Calculated properties

## Ga2Al2P3As [R3m], (11-20) surface, 5.9 Å film
LDA results
electron affinity (EA): 5.17 eV

## HfSn2S2Se4 [Cm, #8]
r2SCAN+D3(BJ) results
electron effective mass: 0.98 m0

## Si2C3 [C2/m, #12], (001) slab, slab thickness = 8.4 Å
GGA-PBEsol results
work function: 5.36 eV

## KCl, (001)-oriented film, thickness ≈ 12 Å
HSE results
electron affinity (EA): 0.98 eV